First-principles data

- (3 0 1)-oriented BaNi8As4 surface [I4/m], non-spin-polarized: r2SCAN meta-GGA surface energy 1.12 J/m2
- YAl3Ge3 [P6_3/mmc]: r2SCAN meta-GGA density 4.22 g/cm³, energy above competing phases 31 meV/atom, cohesive energy 4.11 eV/atom, states at Fermi level 0.12 per eV per atom